We ran GGA-PBEsol on a sheet of Sb4S3SeTe2 (remark: doubtful) and found that its EA is 4.57 eV.

We ran GGA-PBEsol on a two-dimensional structure of CdCl2 and found that its EA is 3.92 eV.

We ran GGA-PBE on a two-dimensional structure of SnSSe (uniaxial strain ε_yy = +1.5%, y in-plane and ⊥ shortest lattice vector) (remark: doubtful) and found that its EA is 5.49 eV.

We ran GGA-PBEsol on a two-dimensional structure of MgBi2Se4 (keeping the MgIn2Se4 lattice) and found that its EA is 4.54 eV.

We ran SCAN on a two-dimensional structure of ordered MoS1.5Se0.5 (remark: doubtful) and found that its EA is 4.15 eV.

We ran HSE on a two-dimensional structure of Sb2Se2Te (remark: doubtful) and found that its EA is 4.24 eV.

When a two-dimensional structure of HfSnS2Se2 (biaxial in-plane strain ε = +3%) is calculated with GGA-PBE (remark: doubtful), the EA is 6.05 eV.

When a two-dimensional structure of PtS2 is calculated with LAK, the EA is 4.60 eV.

When a two-dimensional structure of ScSb3Se2Te4 (uniaxial strain ε_yy = +4.8%, y in-plane and ⊥ shortest lattice vector) is calculated with GGA-PBEsol (remark: doubtful), the EA is 4.32 eV.

We ran PBEsol+U on a two-dimensional structure of NiV2O6 (biaxial in-plane strain ε = +1%) and found that its EA is 4.45 eV.

When a two-dimensional structure of GeBi2Te4 (uniaxial strain ε_yy = +1%, y in-plane and ⊥ shortest lattice vector) is calculated with revPBE (remark: doubtful), the EA is 4.31 eV.

When a two-dimensional structure of AsSbSTe2 is calculated with GGA-PBEsol (remark: doubtful: the k-points may have missed a band edge, or a crossing of bands), the EA is 4.87 eV.

We ran GGA-PBE on a two-dimensional structure of ordered CdS0.5Se0.5 (remark: doubtful) and found that its EA is 4.60 eV.

When a two-dimensional structure of Mg2SnSe6Te is calculated with r2SCAN+D3(BJ), the EA is 4.66 eV.

We ran HSE06@PBE on a two-dimensional structure of HfZrO3Te (uniaxial Δa/a_0 = +1%, with a the shortest lattice vector) (remark: doubtful) and found that its EA is 3.79 eV.

When a two-dimensional structure of BiSbSe3 (biaxial in-plane strain ε = +4.8%) is calculated with WC, the EA is 5.68 eV.

When a two-dimensional structure of TiSTe (biaxial in-plane strain ε = +2%) is calculated with r²SCAN (remark: doubtful), the EA is 4.98 eV.

We ran HSE06@PBE on a two-dimensional structure of ordered Sn0.5Ge0.5Se0.5Te0.5 (remark: doubtful) and found that its EA is 3.95 eV.

We ran GGA-PBE on a two-dimensional structure of MnI2 and found that its EA is 4.06 eV.

When a two-dimensional structure of Sn3PbO4 (+1.6% in-plane uniaxial strain perpendicular to the shortest lattice vector, other dimensions fixed) is calculated with optB86b-vdW (remark: doubtful), the EA is 2.97 eV.

We ran r²SCAN on a two-dimensional structure of GaSe (biaxial in-plane strain ε = +2%) and found that its EA is 3.98 eV.

When a two-dimensional structure of GaSbSeTe2 is calculated with GGA-PBE, the EA is 4.34 eV.

We ran DFT-LDA on a two-dimensional structure of MoS2 and found that its EA is 4.16 eV.

When a two-dimensional structure of VReS4 (ε_xx = +4.5%, other strain components zero, x ∥ shortest lattice vector) is calculated with optB88-vdW, the EA is 4.92 eV.

We ran DFT-LDA on a two-dimensional structure of Sb2Te3 and found that its EA is 4.38 eV.

We ran rSCAN on a two-dimensional structure of GeO and found that its EA is 3.33 eV.

We ran GGA-PBE on a two-dimensional structure of ordered SnGePI0.5Br0.5 (biaxial in-plane strain ε = +0.75%) (remark: doubtful: the k-points may have missed a band edge, or a crossing of bands) and found that its EA is 4.22 eV.

We ran HSE on a two-dimensional structure of CdGeSe2 (remark: doubtful) and found that its EA is 5.59 eV.

When a two-dimensional structure of ordered W0.5Mo0.5S2 is calculated with GGA-PBEsol, the EA is 4.19 eV.

When a two-dimensional structure of ZrSnS2Se2 is calculated with GGA-PBE, the EA is 6.20 eV.

When a two-dimensional structure of LaYGeI2 (biaxial in-plane strain ε = -0.75%) is calculated with GGA-PBE (remark: doubtful), the EA is 4.53 eV.

We ran PBEsol0 on a two-dimensional structure of As6SSe4Te4 (remark: doubtful) and found that its EA is 3.96 eV.